DFT results

Within hybrid DFT (HSE06), orthorhombic CaPtAl3 (Fmm2) is found to have a theoretical band gap Eg of 0.00 eV.
Within DFT (r2SCAN), InNiO3 (Pnma) is found to have a mean atomic volume of 10.1 Å³/atom.
Within r²SCAN+SOC, the C(N) defect (next to 4 Ti and 2 W) in tetragonal Ti2W2N3 (I4/mmm) (1-in-15 replacement) is found to have an average DOS within approximately ±0.4 eV of the Fermi level of 0.353 states/eV per atom.
Within HISS, the (110) facet of cubic ScAu2Zn (Fm-3m) (4.6-Å-thick slab) is found to have an average DOS within approximately ±0.2 eV of the Fermi level of 0.436 states/eV per atom.
A (100) film of Mg2Ru2Sn (about 10 Å thick (on the ordered crystal's own axes), with Cd for the outermost Mg) was studied in hybrid DFT (HSE06) (remark: doubtful: the cells may be in different spin or electronic states, so their differences needn't come from the stated change), where its average DOS within approximately ±0.2 eV of the Fermi level equals 0.318 states/eV per atom.
Within DFT (r2SCAN), the Mo(Cr) defect in tetragonal Cr2Pd9Zn (P4/mmm) (1-in-8 replacement) (remark: not the ground state) is found to have an average DOS within approximately ±0.4 eV of the Fermi level of 1.002 states/eV per atom, a DOS spin polarization near EF of 34.18 % and a largest single-site spin moment (m_max) of 3.378 μ_B.
Within DFT-PBEsol, a slab cut parallel to the (100) plane of ScRhPtIn (≈11 Å thick, In → Ga substitution at the outermost In sites) is found to have an average DOS within approximately ±0.2 eV of the Fermi level of 0.444 states/eV per atom.
Within DFT-PBEsol, hexagonal Ti4C3Sb (P63/mmc) is found to have an average DOS within approximately ±0.4 eV of the Fermi level of 0.401 states/eV per atom.